Q: What does r2SCAN+U give for orthorhombic Al<sub>4</sub>BeNiO<sub>8</sub> in Cmc2<sub>1</sub>?
A: The magnetization M is 0.00 μ_B/atom.